Simulation summary

LDA run on TiNiSi2 [P4/nmm], (101) surface, 9.8 Å film finished: mean density of states in a window of roughly ±0.2 eV centred on E_F = 0.711 states/eV per atom
PBEsol run on Ru5Ir6Co [Immm], (001) surface, 17.0 Å film finished: mean density of states in a window of roughly ±0.2 eV centred on E_F = 1.152 states/eV per atom, DOS spin polarization near E_F = -1.65 %, highest spin magnetic moment among all atomic sites = 0.617 μ_B
vdW-DF-cx run on La3AuAg3(100) surface [Imm2], film thickness 7.4 Å finished: mean density of states in a window of roughly ±0.2 eV centred on E_F = 0.877 states/eV per atom
HSE06 run on Nb2WRuO8(010) surface [Cmmm], film thickness 6.9 Å finished: mean density of states in a window of roughly ±0.2 eV centred on E_F = 0.360 states/eV per atom
HISS run on AgAuPdSn [F-43m] finished: mean density of states in a window of roughly ±0.2 eV centred on E_F = 0.258 states/eV per atom, mean Fermi speed = 13.07 10⁵ m/s
optB86b-vdW run on W2Mo, (101) film, about 12 Å thick ({310} on the underlying cubic axes), with V for the outermost W finished: mean density of states in a window of roughly ±0.2 eV centred on E_F = 0.743 states/eV per atom
PBEsol run on La5Ag4 [C2/m], (010) surface, 4.0 Å film finished: mean density of states in a window of roughly ±0.2 eV centred on E_F = 1.439 states/eV per atom
vdW-DF3-opt2 run on CaZnGe [P-6m2], (11-20) surface, 4.2 Å film finished: mean density of states in a window of roughly ±0.2 eV centred on E_F = 0.408 states/eV per atom
PBEsol run on Co4ZnGa3(11-20) surface [R-3m], film thickness 6.0 Å finished: mean density of states in a window of roughly ±0.2 eV centred on E_F = 1.118 states/eV per atom, highest spin magnetic moment among all atomic sites = 0.426 μ_B
r²SCAN run on In2Au2Sn(010) surface [P21/m], film thickness 7.1 Å finished: mean density of states in a window of roughly ±0.2 eV centred on E_F = 0.518 states/eV per atom
PBEsol+SOC run on EuCd2Sb2 [P-3m1] finished: mean density of states in a window of roughly ±0.2 eV centred on E_F = 0.746 states/eV per atom, highest spin magnetic moment among all atomic sites = 6.571 μ_B, max. abs. orbital moment on a single atom = 0.219 μ_B
r²SCAN run on Ti6Bi2N [P-3m1] finished: mean density of states in a window of roughly ±0.2 eV centred on E_F = 0.962 states/eV per atom
vdW-DF-cx run on V5W4Cr(110) surface [P4/mmm], film thickness 8.5 Å finished: mean density of states in a window of roughly ±0.2 eV centred on E_F = 0.959 states/eV per atom
PBEsol run on Ca4Pd2N(100) surface [I4/mmm], film thickness 11.7 Å (remark: doubtful: the k-mesh, or the interpolation on it, may be too coarse) finished: mean density of states in a window of roughly ±0.2 eV centred on E_F = 0.436 states/eV per atom
r2SCAN+SOC run on ZrAuIn [P-62m], (10-10) surface, 6.2 Å film finished: mean density of states in a window of roughly ±0.2 eV centred on E_F = 0.945 states/eV per atom
HSE06 run on Nb2Pt, (101)-oriented slab, ≈12-Å-thick layer finished: mean density of states in a window of roughly ±0.2 eV centred on E_F = 0.805 states/eV per atom
HSE06 run on Ta2Al, (101)-oriented slab, roughly 10 Å in thickness, outermost Al sites occupied by B finished: mean density of states in a window of roughly ±0.2 eV centred on E_F = 0.450 states/eV per atom
r²SCAN run on Ti4CP2N(11-20) surface [P-3m1], film thickness 6.3 Å finished: mean density of states in a window of roughly ±0.2 eV centred on E_F = 0.487 states/eV per atom
HSE06 run on Bi2Pd [Fm-3m], (110) surface, 11.9 Å film finished: mean density of states in a window of roughly ±0.2 eV centred on E_F = 0.312 states/eV per atom
PBEsol run on MgAg3 [P63/mmc] finished: mean density of states in a window of roughly ±0.2 eV centred on E_F = 0.265 states/eV per atom
BLYP run on LaIrAl3 [I4mm], (100) surface, 6.4 Å film finished: mean density of states in a window of roughly ±0.2 eV centred on E_F = 0.729 states/eV per atom
r²SCAN run on Zr2Si (dizirconium silicide) [P-62m], (10-10) slab, film thickness 6.3 Å finished: mean density of states in a window of roughly ±0.2 eV centred on E_F = 1.427 states/eV per atom
HSE06 run on Zr10Ga6N(11-20) surface [P-31m], film thickness 8.1 Å finished: mean density of states in a window of roughly ±0.2 eV centred on E_F = 0.754 states/eV per atom
HSE06 run on RhAu8(001) surface [I4/mmm], film thickness 8.1 Å finished: mean density of states in a window of roughly ±0.2 eV centred on E_F = 0.270 states/eV per atom
HSE06 run on MgZrPdZn(110) surface [F-43m], film thickness 18.3 Å finished: mean density of states in a window of roughly ±0.2 eV centred on E_F = 0.395 states/eV per atom
r2SCAN+SOC run on YScAuAg(110) surface [P4mm], film thickness 7.3 Å finished: mean density of states in a window of roughly ±0.2 eV centred on E_F = 0.859 states/eV per atom
r2SCAN+SOC run on L12 YbIn3 finished: mean density of states in a window of roughly ±0.2 eV centred on E_F = 1.118 states/eV per atom, mean Fermi speed = 2.969 10⁵ m/s
rMS-RPBEl run on La2AgSn2 [P4/mbm], (100) surface, 15.2 Å film finished: mean density of states in a window of roughly ±0.2 eV centred on E_F = 0.674 states/eV per atom
vdW-DF-cx run on Ca2Mg3Ir(10-10) surface [P63/mmc], film thickness 15.3 Å finished: mean density of states in a window of roughly ±0.2 eV centred on E_F = 0.610 states/eV per atom
r2SCAN+SOC run on Nb3In [P4/mmm] finished: mean density of states in a window of roughly ±0.2 eV centred on E_F = 0.599 states/eV per atom
r²SCAN run on HfZr3NbN5(010) surface [Imm2], film thickness 9.0 Å finished: mean density of states in a window of roughly ±0.2 eV centred on E_F = 0.306 states/eV per atom
r²SCAN run on Hf3Si2(101) surface [P4/mbm], film thickness 8.0 Å finished: mean density of states in a window of roughly ±0.2 eV centred on E_F = 0.727 states/eV per atom